DFT results

Task: estimate the r2SCAN result for gamma-Au$_{9}$In$_{4}$ (ε$_{biax}$ = -1.5% in the (001) plane).
Answer: density of states within about 0.4 eV of the Fermi energy 0.215 states/eV per atom, ΔE vs. the undeformed cell 3.663 meV per atom and mean biaxial stress (tension positive) -1.882 GPa

Task: estimate the r2SCAN result for tetragonal Zr$_{5}$GaGe$_{2}$ (space group #140).
Answer: density of states within about 0.4 eV of the Fermi energy 0.813 states/eV per atom

Q: What does PBEsol give for monoclinic ordered FeSi$_{0.25}$Ge$_{0.75}$ (space group #8) (spin-unpolarized)?
A: The density of states within about 0.4 eV of the Fermi energy is 1.195 states/eV per atom and the ΔE relative to the FM-initialized calculation is 83.97 meV per Fe atom.

Task: estimate the OFR2 result for Co2AlSi (space group Fm-3m) (spins alternating (110) planes).
Answer: density of states within about 0.4 eV of the Fermi energy 0.729 states/eV per atom, maximum spin magnetic moment on a single atom 0.142 Bohr magnetons and relative energy (reference: run with ferromagnetic initial moments) 81.57 meV per Co atom

Q: What does BEEF-vdW give for triclinic Ir$_{4}$Pt$_{6}$Ni$_{2}$CuAu$_{3}$ (space group #1)?
A: The density of states within about 0.4 eV of the Fermi energy is 1.246 states/eV per atom.

Q: What does vdW-DF3-opt1 give for orthorhombic Ti$_{3}$Rh$_{6}$SnGe$_{2}$ (space group #71)?
A: The density of states within about 0.4 eV of the Fermi energy is 0.555 states/eV per atom.

Task: estimate the r2SCAN+D3(BJ) result for trigonal ZrNb$_{2}$MoS$_{8}$ (space group #156).
Answer: density of states within about 0.4 eV of the Fermi energy 0.415 states/eV per atom

Q: What does PBEsol give for trigonal Pb$_{3}$SnZn$_{2}$Te$_{6}$ (space group #156)?
A: The density of states within about 0.4 eV of the Fermi energy is 0.222 states/eV per atom.

Q: What does SOGGA give for tetragonal AgSbH$_{6}$ (space group #123) (P4/mmm configuration, 67% heteroatomic pairs)?
A: The density of states within about 0.4 eV of the Fermi energy is 0.138 states/eV per atom and the E − E(Fm-3m ordering) is 30.54 meV per atom.

Task: estimate the WC result for Sn4Cd4SeSTe6 (space group P-1) (on the lattice of Sn4Ge4SeSTe6).
Answer: density of states within about 0.4 eV of the Fermi energy 0.185 states/eV per atom

Q: What does r2SCAN give for monoclinic Ag$_{5}$Te$_{2}$Se (space group #15) (ε$_{biax}$ = -1.2% in the (001) plane) (remark: doubtful: the average over energy may be far from the value at the Fermi level itself, and can even change the other way)?
A: The density of states within about 0.4 eV of the Fermi energy is 0.356 states/eV per atom.

Task: estimate the PBEsol result for trigonal Pd$_{9}$HfPb$_{2}$ (space group #164).
Answer: density of states within about 0.4 eV of the Fermi energy 0.257 states/eV per atom